Calculated properties

When F on O's site next to Mg on Al's site in θ-Al2O3 in C2/m (charge +1, spin 1/2, on the O site with 3 Al at a mean 1.83 Å and the Al site with 6 O at a mean 1.93 Å, about C1 symmetry, nucleus: F with 2 Al at 1.78 to 2.09 Å and 1 Mg at 2.13 Å, part of the defect, 3.11 Å from the atom with the most spin) is calculated with PBEsol on HSE06 geometries (remark: HSE06, which gave the structure, may spread the hole too far; in a test radical the isotropic part was over 25% off the all-electron value), the ¹⁹F isotropic hfc constant is -2.81 MHz and the anisotropic ¹⁹F hyperfine constant b (A∥ = a + 2b) is 0.83 MHz.
When a fluorine-for-oxygen substitution neighboring an oxygen vacancy in o-hafnium oxide in Pca21 (charge 0, spin 1/2, on the O site with 3 Hf at a mean 2.10 Å and the O site with 4 Hf at a mean 2.18 Å, about C1 symmetry, nucleus: F with 3 Hf at 2.13 to 2.33 Å, part of the defect, 2.33 Å from the atom with the most spin) is calculated with PBEsol on HSE06 geometries (remark: the electron may be partly the host's own; in a test radical the isotropic part was over 25% off the all-electron value), the ¹⁹F isotropic hfc constant is 150 MHz and the anisotropic ¹⁹F hyperfine constant b (A∥ = a + 2b) is 19.4 MHz.
When F on O's site next to Y on Ti's site in anatase TiO2 in I41/amd (charge +1, spin 1/2, about C2v symmetry, nucleus: F with 2 Ti at 2.16 to 2.18 Å and 1 Y at 2.22 Å, part of the defect, 4.55 Å from the atom with the most spin) is calculated with HSE (remark: a lower, rearranged state exists; in a test radical the isotropic part was over 25% off the all-electron value), the ¹⁹F isotropic hfc constant is -3.70 MHz and the anisotropic ¹⁹F hyperfine constant b (A∥ = a + 2b) is -0.10 MHz.
We ran DD-PBE0 on HSE06 geometries on an aluminum-for-zirconium substitution neighboring a fluorine-for-oxygen substitution in m-zirconia (charge +1, spin 1/2, on the O site with 3 Zr at a mean 2.09 Å, about C1 symmetry, nucleus: F with 2 Zr at 2.22 to 2.23 Å and 1 Al at 2.38 Å, part of the defect, 2.64 Å from the atom with the most spin) (remark: a lower, rearranged state exists) and found that its ¹⁹F isotropic hfc constant is -2.84 MHz, its anisotropic ¹⁹F hyperfine constant b (A∥ = a + 2b) is 9.35 MHz and its atomic spin population (Voronoi partitioning) is 0.002 electrons.
We ran DD-PBE0 on HSE06 geometries on a fluorine-for-oxygen substitution neighboring an yttrium-for-zirconium substitution in ordered Hf0.5Zr0.5O2 in Pc (polar orthorhombic phase, Hf and Zr in alternate (001) planes, charge +1, spin 1/2, on the O site with 1 Hf and 2 Zr at a mean 2.11 Å, about C1 symmetry, nucleus: F with 1 Hf at 2.17 Å, 1 Y at 2.20 Å, 1 Zr at 2.27 Å and 1 O at 2.41 Å, part of the defect, 3.18 Å from the atom with the most spin) (remark: a lower, rearranged state exists) and found that its ¹⁹F isotropic hfc constant is -0.62 MHz, its anisotropic ¹⁹F hyperfine constant b (A∥ = a + 2b) is 1.46 MHz and its atomic spin population (Voronoi partitioning) is -0.001 electrons.